[PBE+rVV10L] ordered NiGe0.5Si0.5 (Pmc2_1): V/N = 12.9 Å^3/atom
[LDA] B2 WMo (Pm-3m): electronic density of states near the Fermi level (within about 0.2 eV) = 0.519 states/eV per atom, Fermi velocity averaged over the Fermi surface = 6.586 10⁵ m/s
[r²SCAN] AuSbSe2 (R3m): electronic density of states near the Fermi level (within about 0.2 eV) = 0.521 states/eV per atom, Fermi velocity averaged over the Fermi surface = 7.215 10⁵ m/s
[revPBE+D3(BJ)] Mg2SnGeO6 (R3): elastic Debye temperature θD = 617.6 K
[BLYP] AgCuSn (I4/mmm), +2% uniaxial strain along [110]: electronic density of states near the Fermi level (within about 0.2 eV) = 0.327 states/eV per atom
[r²SCAN] CsCl-type CsBr (Pm-3m), at 3 GPa: hole effective mass (harmonic mean over directions) = 0.986 m0, m.p. = 1742 K; vs lab value: CsBr (simple cubic, Pm-3m) at ambient pressure: melting point = 636 °C, or 909 K
[LDA] InGa4YN6 (Cm) (remark: doubtful: it includes the strain energy of another functional's geometry): formation energy = -0.72 eV atom⁻¹
[PBE] AgCuO2 (C2/m), -1% biaxial strain in the (001) plane (remark: doubtful: the result may have an error that comes from the set-up or the analysis): out-of-plane strain ε⊥ for the (001) orientation = 1.542 %
[mBJ] berlinite aluminium orthophosphate, +2% biaxial strain in the (0001) plane: calculated minimum direct band gap = 8.398 eV
[PBE+D3(BJ)] AuBiO2 (P4mm): a-axis lattice constant = 4.054 Å, c lattice constant = 3.776 Å, density = 11.72 g/cc, mean NN distance = 2.310 Å
[PBEsol] LaLuO3 (P21/m), +2.4% biaxial strain in the (100) plane, other dimensions held: mean NN distance = 2.264 Å, minimum distance from O to its nearest neighbors = 2.208 Å, longest O–X distance (X = first-shell neighbor) = 2.682 Å
[PBE] Ga2SeTe2, isolated sheet: electronic density of states near the Fermi level (within about 0.2 eV) = 0.409 states/eV per atom, in-plane ⟨Y2D⟩ = 47.57 N/m
[WC] rock-salt vanadium(III) nitride (remark: doubtful: it includes the strain energy of another functional's geometry): formation energy = -1.17 eV atom⁻¹; vs lab value: formation enthalpy = -218 kJ/mol (face centred cubic)
[PBEsol] Li2ZrWO6 (R3), -0.5% biaxial strain in the (0001) plane: out-of-plane strain ε⊥ for the (0001) orientation = 0.325 %
[PBEsol] ordered PbZr0.5Ti0.5O3 (R3m), +1.6% biaxial strain in the (0001) plane (remark: doubtful): electron effective mass = 1.35 m0
[rigid-ion Morse (force field)] sillimanite (Al2SiO5) (Pnma), +1.5% biaxial strain in the (100) plane: strain energy = 4.404 meV/atom, avg. in-plane stress (+ = tension) = 4.627 GPa
[RPBE] NiTe, sheet, +1.2% biaxial strain in its plane: electronic density of states near the Fermi level (within about 0.2 eV) = 0.925 states/eV per atom
[r²SCAN] hcp elemental chromium (P6_3/mmc): electronic density of states near the Fermi level (within about 0.2 eV) = 1.333 states/eV per atom, Fermi velocity averaged over the Fermi surface = 3.309 10⁵ m/s
[PET-OMAD-S (machine-learned potential)] ordered CdS0.75Se0.25 (Cm), -3% biaxial strain in the (001) plane: V/N = 24.9 Å^3/atom
[PBE] In2PSb (R3m): a-axis lattice constant = 4.449 Å, c lattice constant = 21.91 Å, density = 5.070 g/cc, mean NN distance = 2.659 Å
[r²SCAN] boron nitride (BN), isolated sheet, +1.2% uniaxial strain along a shortest lattice vector: electron affinity χ = 0.81 eV
[PBE+D3(BJ)] Mo3ReS5Se3 (Pm): formation energy = -0.75 eV atom⁻¹
[PBE+U] Pb2CdV2O8 (P21/m): net magnetization = 0.00 μB/atom
[PBE+D3(BJ)] magnesium difluoride (MgF2) (R-3m): Voigt–Reuss–Hill shear modulus = 33.05 GPa, Young's modulus (Voigt–Reuss–Hill average) = 80.61 GPa, elastic stiffness coefficient c11 = 169.2 GPa, elastic stiffness coefficient c12 = 41.55 GPa, elastic stiffness coefficient c13 = 29.45 GPa; vs lab value: MgF2 (P42/mnm): shear modulus = 53.9 GPa; MgF2 (tetragonal, P42/mnm): Young's modulus = 138.5 GPa